ZrPtPd2 [Cmcm], (001) surface, 6.9 Å film / r2SCAN / calculated band gap Eg: 0.00 eV
Ca₂ZnNAs [#11], (010) face, d_slab = 5.7 Å / N12 / calculated band gap Eg: 0.99 eV
chalcopyrite zinc silicon diphosphide / r2SCAN / calculated band gap Eg: 1.56 eV; vs measured: band gap 2.15 eV (chalcopyrite, single crystal, 77 K, pseudodirect, lowest of three valence bands, polarized optical absorption)
Cu4SiGeTe6 [Cm] / HSEsol / calculated band gap Eg: 0.00 eV
CoNiCu intermetallic [#99], (110) face, d_slab = 5.2 Å / HSE06 / calculated band gap Eg: 0.00 eV
Ba₃Mg₄La intermetallic [#123], (110) face, d_slab = 8.8 Å / HSE06 / calculated band gap Eg: 0.00 eV
Ti₂MoAu intermetallic [#225], (110) face, d_slab = 6.7 Å / HSE06 / calculated band gap Eg: 0.00 eV
MoGeO₂ [#166], (112̄0) face, d_slab = 8.4 Å / HSE06 / calculated band gap Eg: 0.00 eV
strontium magnesium bismuth iodide (SrMgBiI) [#166], atomically thin sheet, thickness of 2 layers / HSE06+D3 / calculated band gap Eg: 1.89 eV
Zn₃S₂Te [#186] / HSE03+SOC / calculated band gap Eg: 0.71 eV
TiCu₃Al₂ intermetallic [#194] / HSE06 / calculated band gap Eg: 0.00 eV
Cd3Hg4STe6 [Cm] / HSEsol / calculated band gap Eg: 0.45 eV